Computed values

r2SCAN gives Zn2NiO4 (space group P4122) a volume of 10 Å³/atom.
r2SCAN+rVV10 predicts that InGe6Se8 (space group R-3) has a volume of 25 Å³/atom.